formula & system & theory & remark & result \\
\hline
1,3-butadiene adsorbed on α-cristobalite SiO2(101) with 4.9 single silanols per nm² & coverage 0.61 per nm², intact & r2SCAN+rVV10 & - & deformation energy of the surface 0.09 eV; deformation energy of the adsorbate 0.00 eV; interaction energy of the deformed adsorbate and surface -0.57 eV; nonlocal dispersion term of the adsorption energy -0.20 eV \\
Si(110) covered with hydrogen except at the reacting site & band of the rock of NH2 bonded to Si (one mode per cell) at the reacting site after the step NH3(g) → NH2* + H* (at two bonded surface atoms (bare Si and bare Si)), 1.3 nm² cell & r2SCAN+rVV10 & the product may have lower forms & harmonic wavenumber 838 cm-1; harmonic wavenumber with D in place of H 647 cm-1 \\
Al(CH3)2Cl adsorbed on Rh(111) & - & r2SCAN+rVV10//rev-vdW-DF2 & the same calculation in rev-vdW-DF2 missed its lab check on binding energies; some starts fell apart, so it may be short-lived; the slab's lower magnetic state isn't used & harmonic free energy of adsorption at 10 Pa (200 °C) -1.06 eV; harmonic free energy of adsorption at 10 Pa (300 °C) -0.78 eV; harmonic free energy of adsorption at 10 Pa (400 °C) -0.51 eV \\
amorphous InGaZnO4 & Ga atom (bonded to 4 O; 2.81 Å from the defect) at an O vacancy holding two H (charge 0; as two H on metals; the missing O was bonded to 2 In and 1 Ga; nearest metals In at 2.0 Å, Ga at 2.0 Å, In at 2.9 Å, Ga at 3.6 Å and Ga at 3.9 Å) & r2SCAN & not checked against measurements; a learned potential made the glass; includes a lasting rearrangement of the glass; with the core hole its sign may differ & initial-state Ga 1s binding-energy shift (relative to its element's mean in the defect-free film) 0.07 eV; initial-state Ga 1s binding-energy shift (relative to the same atom without the defect) -0.01 eV \\
bare Ru(0001) & dichlorobis(cyclopentadienyl)hafnium adsorbed on a full inhibitor layer of aniline (bound by aniline → C6H6N* + ½ H2; 1.9 per nm²), less one molecule per cell,, 1.57 nm² cell, gas at 10 Pa & transition-state theory on rev-vdW-DF2//r2SCAN+rVV10 & not checked against measurements; with estimated vibrations & log10 of the equilibrium fractional coverage by the intact molecule, ignoring reactions (250 °C) -2.1 \\
polar o-phase (Pca21) HfO2 (001) film with 6 layers of metal ions and vacuum on both sides & polar axis c, 1×2 cell, with 1 × (OH⁻ added on the positive face and H⁺ added on the negative face) per 52 Å² cell & r2SCAN+rVV10 & not checked against measurements; sensitive to the arrangement of H; the k-mesh can miss a band edge & electron affinity (from the bulk band edge, polarization's positive face) 3.16 eV; electron affinity (from the bulk band edge, polarization's negative face) 2.41 eV \\
a-Si3N4 with an areal density of 4.3 per nm² for NH2 and 4.3 per nm² for NH & reaction N-H* + LaCp3 → N-La(C5H5)2* + CpH (LaCp3 = tris(cyclopentadienyl)lanthanum), 1.16 nm² cell, gas at 10 Pa & transition-state theory on HSE06-D3(BJ)//r2SCAN+rVV10 & not checked against measurements; its edge-sharing tetrahedra may be unusually reactive; one patch of a glass that a learned potential made; the slab has a lower form & Arrhenius activation energy of desorption of the gaseous product (250 °C) 0.43 eV; log10 of the rate constant of desorption of the gaseous product in s⁻¹ (250 °C) 12.3 \\
interstitial H in amorphous In-Ga-Zn oxide (In:Ga:Zn = 4:1:1) & 174-atom sample no. 5 & HISS & a learned potential made the glass; not checked against measurements; corrected for the glass's own relaxation & transition level below conduction band (+1/-1, between each charge's most stable site, counting only the hydride at -1) -0.60 eV; transition level below conduction band (+1/-1, between each charge's most stable site) -0.55 eV \\
P + Sb system (two neutral atoms in free space) & lowest electronic state found, classical scattering by the repulsive part of the potential, P striking Sb at rest, by laboratory energy & scalar-relativistic r2SCAN & not checked against measurements; the basis may hold a barely bound electron too tightly & nuclear stopping cross section (at 3763 eV) 749 eV Å² \\